Simulation summary

| crystal | space group | case | functional | remark | result |
|---|---|---|---|---|---|
| polar o-ZrO$_2$ with 3.12% of the cations replaced by Sr and 1.56% of the O sites left vacant as compensation | - | (111) film, -1% biaxial strain, Zr$_{31}$SrO$_{63}$ SQS cell, single domain, axis 1 = long axis, axis 3 ∥ P (fluorite reference) | r2SCAN+rVV10 | not checked against measurements | C$_{44}$ 86 GPa; C$_{55}$ 87 GPa; C$_{66}$ 118 GPa |
| bare Mo(110) surface | - | reaction [C2H5O]* + Hf(NMe2)4 → NMe2* + [C2H5O]Hf(NMe2)3 (Hf(NMe2)4 = tetrakis(dimethylamido)hafnium) at a full inhibitor layer of ethanol (bound by EtOH → C2H5O* + ½ H2; 5.9 per nm²), less one molecule per cell,, surface cell area 1.54 nm², p = 10 Pa | transition-state theory on rev-vdW-DF2//r2SCAN+rVV10 | not checked against measurements; from a constrained structure, not a true saddle; the reference layer relaxed to a lower form; the top may be a constrained point on the way into the layer; with estimated vibrations | base-10 logarithm of the unimolecular rate constant from the adsorbed state in s⁻¹ at 250 °C -15.2 |
| H-terminated Si(001)-(2×1) | - | reaction AsH3(g) + H* → AsH2* + H2(g) (exchange with a surface group; the two bonds swap partners) at a surface Ge atom next to Si, lateral cell area of 2.36 nm² | transition-state theory on ωB97M-V//r2SCAN+rVV10 | not checked against measurements | log rate (base 10, s⁻¹ per free site) with the gas at 1 Torr as the initial state, at 400 °C -13.0; log rate (base 10, s⁻¹ per free site) with the gas at 1 Torr as the initial state, at 600 °C -9.2; log rate (base 10, s⁻¹ per free site) with the gas at 1 Torr as the initial state, at 800 °C -6.8; log rate (base 10, s⁻¹ per free site) with the gas at 1 Torr as the initial state, at 1000 °C -5.1; log10 of the rate constant in s⁻¹ from the adsorbed state at 400 °C -4.9 |
| β-Ga$_2$O$_3$ | C2/m | Cu interstitial, defects of charge +1 at 1 × 10²⁰ cm⁻³, no scattering by free electrons or holes | r2SCAN + T-matrix and Boltzmann transport | this method missed its lab check on dopants that give free carriers; the defect's scattering is probably a little low | average inverse relaxation time for phonon-defect scattering at 1.5 THz (force-constant change ΔK only) 1.4 ns⁻¹; average inverse relaxation time for phonon-defect scattering at 2 THz (force-constant change ΔK only) 5.1 ns⁻¹; average inverse relaxation time for phonon-defect scattering at 3 THz (force-constant change ΔK only) 57 ns⁻¹; average inverse relaxation time for phonon-defect scattering at 4 THz (force-constant change ΔK only) 67 ns⁻¹; average inverse relaxation time for phonon-defect scattering at 6 THz (force-constant change ΔK only) 80 ns⁻¹ |
| amorphous Si$_3$N$_4$ film surface with NH$_2$ and NH site densities of 4.3 and 4.3 nm⁻², respectively | - | reaction N-H* + SiH(NMe2)3 → N-Si(NMe2)3* + H2 (SiH(NMe2)3 = tris(dimethylamino)silane), slab cell with a surface area of 1.16 nm² | HSE06-D3(BJ)//r2SCAN+rVV10 | r2SCAN+rVV10 missed its lab check on barriers; its edge-sharing tetrahedra may be unusually reactive; one patch of a glass that a learned potential made; the slab has a lower form | energy of the transition state with respect to the separated reactants 0.98 eV |
| lutetium-doped tetragonal ZrO$_2$ (space group P42/nmc) with Lu on 6.25% of its cation sites and compensating vacancies on 1.56% of its O sites | - | epitaxially strained to the (001) plane of the polar phase at -2% biaxial strain, in its own lowest-energy orientation, single Zr$_{30}$Lu$_2$O$_{63}$ SQS | r2SCAN | the same calculation in r2SCAN+rVV10 missed its lab check | average clamped static dielectric constant 37.5; ε$_⊥$ at constant strain (4-fold axis in-plane) 49.4; ε$_{min}$^S (static, smallest principal value) 20.2; middle principal static relative permittivity at fixed strain 42.1; largest eigenvalue of the static dielectric tensor at fixed strain 50.3 |
| CHC(O)CHCC(C)CC* → CCC(C)CCHC(C)O* + H* on Ru(10$\bar{1}$1) | - | - | optB88-vdW//rev-vdW-DF2 | not checked against measurements | surface reaction energy ΔE, each adsorbate in its own cell -0.12 eV |
| Ar–Cr pair (neutral atoms, isolated) | - | lowest-energy state found, with respect to the isolated atoms | scalar-relativistic r2SCAN | not checked against measurements | two-body interaction energy at 1.1 Å separation 51.63 eV; two-body interaction energy at 1.2 Å separation 35.14 eV; two-body interaction energy at 1.3 Å separation 24.10 eV; two-body interaction energy at 1.4 Å separation 16.54 eV; two-body interaction energy at 1.5 Å separation 11.37 eV; two-body interaction energy at 1.6 Å separation 7.871 eV |
| elementary step *SiHCl$_2$ → *SiHCl + *Cl over Sc/Si-terminated ScSi(010) (lattice parameters ordered c < a < b) | - | - | harmonic transition-state theory on rev-vdW-DF2 | this method missed its lab check on barriers; the program warned about an electronic state; no saddle was found on the path; a reactant or product has no intact minimum; further bonds break past the saddle | common logarithm of the rate constant of the back reaction in s⁻¹ per site, at 300 °C and unit coverages 7.3 |
| dried amorphous SiO2, with strained, exposed Si and 1.4 free OH per nm² | - | C atom (bonded to H, O and 2 C) of intact adsorbed iPrOH, coverage 0.69 per nm² | HSE06 ΔSCF on r2SCAN+rVV10 geometries | not checked against measurements; one small patch, and a learned potential made the glass; the surface is metastable, as it has a lower form; at best metastable, as a reacted form is lower | core-level C 1s binding-energy shift (relative to C bonded to H, O and 2 C in gaseous iPrOH) 1.44 eV |
| 4H-SiC | P63mc | interstitial N, 4H polytype, charge +2, spin 1/2, about Cs symmetry, nucleus: N with 1 C at 1.27 Å and 2 Si at 1.84 Å, part of the defect and with the most spin | r2SCAN on HSE06 geometries | in a test radical the isotropic part was over 25% off the all-electron value | isotropic part of the nitrogen-14 hyperfine tensor 30.1 MHz; ¹⁴N dipolar HFCC A$_{dip}$ (A∥ = A$_{iso}$ + 2A_dip) 25.7 MHz |
| CH$_3$(ads) → CH$_2$(ads) + H(ads) on C54-TiSi$_2$(131) (Si/Ti termination, a < b < c) | - | - | harmonic transition-state theory on RPBE//rev-vdW-DF2 | - | log10 k$_{fwd}$ (s⁻¹) at 200 °C 4.5; log10 k$_{fwd}$ (s⁻¹) at 300 °C 5.9; log10 k$_{fwd}$ (s⁻¹) at 400 °C 6.9; common logarithm of the rate constant of the back reaction in s⁻¹ per site, at 300 °C and unit coverages 6.6 |
| Al2O3 | - | recoiling Al atom, corundum structure, bonded to 6 O, 190-atom cell at 0 K, kicked about 3° off the line of one of its bonds, towards that neighbour, 3° from pointing at a bonded neighbour, 115° from the c axis, on a line that passes 0.1 Å from the O atom 1.9 Å ahead, one trajectory after a recoil of 39.1 eV | RPBE on r2SCAN geometries | not checked against measurements | maximum potential energy along the trajectory relative to the perfect crystal 27.10 eV |
| GaN | - | Ga-site Sb, spin magnetic moments of 0 and 1 μB in charge states +2 and +1, respectively | r2SCAN | such values missed their lab check | relaxation energy in charge state +2, from the equilibrium geometry of charge state +1 0.72 eV; Huang–Rhys factor in charge state +2, starting from the geometry of charge state +1 10; effective phonon energy ħΩ in charge state +2, along the +2/+1 configuration coordinate 67 meV; effective phonon energy ħΩ in charge state +1, along the +2/+1 configuration coordinate 53 meV; PL band width W(0 K) for hole capture by the +1 state 0.53 eV |
| layered hexagonal (held flat) ZnO with uncompensated vacancies on 4.17% of the O sites | - | variable-cell relaxation to zero stress, Zn$_{48}$O$_{46}$ supercell | r2SCAN+rVV10 | - | effective coordination number (ECN) of Zn 4.2; mean bond length of zinc atoms 2.022 Å; effective coordination number (ECN) of O 4.4; mean bond length of oxygen atoms 2.020 Å |
| Si(100)-(2×1), with one F on each dimer atom | - | etch step (*Ge)2SiF2 + HF(g) → (*Ge)SiF3 + *GeH (HF breaking the Si-Ge back bond; once the site has reacted with 1 F2; Ge in place of two of the site's Si neighbours), 1.18 nm² cell | transition-state theory on rev-vdW-DF2//r2SCAN+rVV10 | r2SCAN+rVV10 missed its lab check on barriers | lg(r/s⁻¹) per free surface site at 25 °C, starting from the gas at a pressure of 1 Torr -13.0; lg(r/s⁻¹) per free surface site at 250 °C, starting from the gas at a pressure of 1 Torr -6.3; lg(r/s⁻¹) per free surface site at 600 °C, starting from the gas at a pressure of 1 Torr -2.6; log10 of the rate constant (s⁻¹) from the adsorbed state at 25 °C -7.4; log10 of the rate constant (s⁻¹) from the adsorbed state at 250 °C 1.0 |